DFT results

According to transition-state theory on PBEsol with r²SCAN+rVV10's prefactor, the Mo monomer at an A step (square microfacet) on Ag(111) (remark: the same calculation in r2SCAN+rVV10 missed its lab check on barriers; the adatom is metastable, as it's lower once it enters or rearranges the surface) has a downhill hop rate across the step edge, per path, 25 °C of 160 s⁻¹, a downhill hop rate across the step edge, per path, 100 °C of 16000 s⁻¹, a downhill hop rate across the step edge, per path, 250 °C of 3e+06 s⁻¹ and a downhill hop rate across the step edge, per path, 400 °C of 5.5e+07 s⁻¹.
At the harmonic transition-state theory on r²SCAN+rVV10//rev-vdW-DF2 level, the dissociation of Al(CH<sub>3</sub>CH(CH<sub>2</sub>)CH<sub>3</sub>)Cl<sub>2</sub>* into Al(CH<sub>3</sub>CH(CH<sub>2</sub>)CH<sub>3</sub>)Cl* and Cl* on Al-terminated NiAl(100) (remark: the same calculation in rev-vdW-DF2 missed its lab check on barriers) shows a log10 of the forward rate coefficient in s⁻¹ at 200 °C of 10.1, a log10 of the forward rate coefficient in s⁻¹ at 300 °C of 10.6, a log10 of the forward rate coefficient in s⁻¹ at 400 °C of 11.0, a log10 of the reverse reaction rate per site in s⁻¹ at unit coverages and 300 °C of 10.6 and a log10 of the reaction probability per gas-surface collision at 300 °C of 0.0.
According to r²SCAN + T-matrix, chromium incorporated on the indium sublattice in bixbyite indium oxide (uncharged defect on the C2 indium position, spin state with 2S = 3) (remark: not checked against measurements; leaves out scattering by the defect's spin or reorientation) has a ν<sub>res</sub>, lowest resonant scattering frequency of phonons, sharp or broad, from phase shifts of 4.6 THz.
At the HSE06 ΔSCF on r²SCAN+rVV10 geometries level, an N atom (in C6H18N3Zr; bonded to 2 C and Zr, and to Zn of the surface; one of 2 alike) of the adsorbed product of the step Zr(NMe2)4 → Zr(NMe2)3* + NMe2* on bare wurtzite ZnO(10-10) (coverage 0.75 per nm²) (remark: not checked against measurements; the product may have lower forms) shows a N 1s BE shift vs. N bonded to 2 C and Zr in TDMAZ vapor of 0.95 eV.
According to r²SCAN+rVV10, an O atom (bonded to N, and to Ru of the surface) of intact adsorbed Co(CO)3(NO) on bare (0001)-oriented ruthenium surface (adsorbed at a surface density of 0.99 × 10¹⁴ per cm²) (remark: partly dissociated, with a bond stretched by over 18%) has a d_O-N of 1.32 angstrom, a d(O–Ru_surf) of 2.10 angstrom and a height above the topmost non-hydrogen atom of the adsorbate-free surface of 2.0 angstrom.
At the HSE06 on r²SCAN geometries level, an O atom (bonded to 1 In and 2 Ga; 2.70 Å from the defect) at an O vacancy (charge 0; the missing O was bonded to 4 In; nearest metals In at 2.0 Å, In at 2.1 Å, In at 2.2 Å, In at 2.6 Å and Ga at 3.5 Å) in a-InGaZnO (In:Ga:Zn = 3:1:2) (remark: such values missed their lab check; a learned potential made the glass; includes a lasting rearrangement of the glass) shows a NQCC C_Q for ¹⁷O of 5.68 MHz.
At the HISS level, carbon incorporated on the silicon sublattice complexed with an oxygen monovacancy in alpha-quartz silica (P3<sub>2</sub>21, No. 154) (total magnetic moment 0 μB for q = -2 and 1 μB for q = -3, metastable configuration at q = -2) (remark: it has rearranged away from the named sites; an unsure charge correction; one vibration describes it poorly; such values missed their lab check) shows a Huang-Rhys parameter for charge state -2, from the relaxed geometry of charge state -3 of 62, an accepting-mode phonon energy ħΩ for charge state -2, along the -2/-3 configuration coordinate of 41 meV and an accepting-mode phonon energy ħΩ for charge state -3, along the -2/-3 configuration coordinate of 20 meV.
At the r²SCAN+rVV10 level, the etch step (*C)SiH3 + *Si-H → *C-*Si + SiH4(g), where the two that stay were already bonded before the step (SiH4 leaving, with a neighbour's H; once the site has reacted with 2 H2) on 4H-SiC(0001) slab whose top-layer Si atoms are each capped with a single H (0.98 nm² slab model) (remark: this method missed its lab check on desorption; may include the relief of strain in an etched pit; on the hexagonally stacked one of this polytype's two terraces) shows a net energy change of the reaction ending in isolated products of 1.18 eV.
At the HSE06 on r²SCAN geometries level, an O atom (bonded to 4 In at 2.08 to 2.36 Å) in a-InGaZnO (In:Ga:Zn = 3:1:1) (pristine, quenched model 7) (remark: such values missed their lab check; a learned potential made the glass) shows a NQCC C_Q for ¹⁷O of -2.16 MHz.
At the r²SCAN+rVV10 level, an isolated TiO<sub>2</sub>(001) slab of 6 cation planes built from the α-PbO<sub>2</sub>-like Pbcn phase (hkl for a 4.5 × 5.5 × 4.9 Å cell, 2×1 in-plane cell, +2 HF per face per 50 Å²) (remark: not checked against measurements) shows a distance between cation planes 1 and 2, counting inward from the surface (average of top and bottom faces) of 2.448 angstrom, a distance between cation planes 2 and 3, counting inward from the surface (average of top and bottom faces) of 2.464 angstrom and a distance between cation planes 3 and 4, counting inward from the surface (average of top and bottom faces) of 2.426 angstrom.
According to optB88-vdW//rev-vdW-DF2, the reaction Al(N(CH3)2)I2* → AlI2* + N(CH3)2* on Al/Cu-terminated θ-CuAl2(101) (remark: this method puts whole depositions too far uphill) has a reaction energy with each species adsorbed separately of 0.45 eV.
At the r2SCAN meta-GGA level, an O atom (bonded to 3 In and 1 Zn at 2.00 to 2.23 Å) in amorphous indium zinc oxide with an atomic In:Zn ratio of 5:1 (pristine, quenched model 3) (remark: such values missed their lab check; a learned potential made the glass) shows a NQCC C_Q for ¹⁷O of -3.03 MHz and an electric field gradient asymmetry parameter of 0.35.